NaBaSr3Ta3O12 (R-3m, #166)
functional: MACE-MPA-0 (machine-learned potential)
heat of formation: -3.02 eV per atom

Mg3Au2In (Pmc21, #26), substitutional lead impurity at the indium site (Pb_In), 1 in 4
functional: r2SCAN
cell parameter a: 4.438 Å
lattice parameter b: 8.521 Å
c-axis length: 6.330 Å
⟨d⟩ from the doped site to its 13 NNs: 3.197 Å
change in cell volume per atom: 1.642 %

(11-20) RbTlI2 surface (R3m, #160), 7.4 Å film
functional: r2SCAN
surface energy: 0.17 J/m²

(11-20) Mo3MnGa2C2 surface (P3m1, #156), 7.5 Å film
functional: HSE06
remark: doubtful: it includes the strain energy of another functional's geometry
surface energy: 2.10 J/m²

Cr5MnSi2 (P-4m2), neutral Mn vacancy, 32-atom cell, from the pure elements
functional: LDA
remark: doubtful: it includes the strain energy of another functional's geometry
defect formation enthalpy ΔHf: 2.59 eV

(11-20) Nb4AlSiC2 surface (P-6m2, #187), 7.8 Å film
functional: MACE-MPA-0 (machine-learned potential)
surface energy: 2.27 J/m²

Y2SbTe (R-3m)
functional: PBEsol
D(E) averaged from about 0.2 eV below to about 0.2 eV above EF: 0.403 states/eV per atom
average band velocity magnitude at EF: 6.635 10⁵ m/s

(110) Ni8Cu surface (I4/mmm, #139), 15.6 Å film
functional: PBEsol
computed bandgap: 0.00 eV

Zr2CoS4 (Cm, #8)
functional: MACE-MPA-0 (machine-learned potential)
cell volume per atom: 19.3 Å³/atom

hexagonal InGaO3 (P63/mmc)
functional: PBEsol
computed maximum gap around the Fermi energy: 1.510 eV
computed gap between the highest occupied and lowest unoccupied levels: 1.510 eV
measured: InGaO3 (β-Ga2O3 type, C2/m): band gap 3.3 eV (approximate)

WPdNi2Ge2 (P4mm, #99)
functional: HISS
D(E) averaged from about 0.4 eV below to about 0.4 eV above EF: 0.426 states/eV per atom

Y8Ir6CuAu (I4/mmm)
functional: LDA
D(E) averaged from about 0.4 eV below to about 0.4 eV above EF: 0.518 states/eV per atom

TaW2MoSe8 (Cm, #8), substitutional tellurium impurity at the selenium site (Te_Se) (site 8 of 8), 3.12% Te
functional: HSE06+D3(BJ)
D(E) averaged from about 0.4 eV below to about 0.4 eV above EF: 0.158 states/eV per atom

Ta4CuGa (I422, #97), substitutional cobalt impurity at the copper site (Co_Cu), 1 in 4
functional: HSE12
D(E) averaged from about 0.4 eV below to about 0.4 eV above EF: 0.460 states/eV per atom

Ru2Co3Ni5 (P3m1, #156)
functional: r2SCAN
remark: doubtful: it includes the strain energy of another functional's geometry
heat of formation: 0.12 eV per atom

(10-10) Sc4PdCu2Ga surface (R-3m, #166), 6.6 Å film
functional: HISS
work function φ: 3.37 eV

CrSnO4 (I-4m2, #119)
functional: PBEsol+DMFT
maximum dynamically screened moment of a d shell in the paramagnetic state: 1.976 Bohr magnetons
max. d-shell μ_inst: 2.369 Bohr magnetons
m*/m_band: 3.739

scandium sesquiselenide (R-3m, #166)
functional: sX-LDA
computed bandgap: 1.84 eV
measured: Sc2Se3 (Fddd): band gap 2.13 eV

(11-20) calcium metastannate surface (R-3, #148), 11.0 Å film
functional: r2SCAN+rVV10
electron affinity χ: 3.68 eV

BaGaAlS4 (P4/nbm, #125)
functional: PBEsol
elastic constant C44: 16.80 GPa
ν (Hill average): 0.270
polycrystalline longitudinal sound velocity: 4.191 km s⁻¹
vt (polycrystal): 2.352 km s⁻¹
Debye temperature from elastic constants: 266.9 K

In3Ga5P8 (Amm2, #38), substitutional silicon impurity at the phosphorus site (Si_P) (site 1 of 5), 1 in 16
functional: HSE06
remark: doubtful
energy of substitution: 2.06 eV

La3Co (Pnma), (001) surface, 9.7 Å film
functional: PBEsol
work function φ: 2.69 eV

(100) Hf2Ta3Si4 surface (P21/c, #14), 12.8 Å film
functional: r2SCAN
remark: doubtful: the average over energy may be far from the value at the Fermi level itself, and can even change the other way
D(E) averaged from about 0.2 eV below to about 0.2 eV above EF: 0.372 states/eV per atom

(110) Sc5Ir4Pd surface (P4/mmm, #123), 4.5 Å film
functional: PBEsol
computed bandgap: 0.00 eV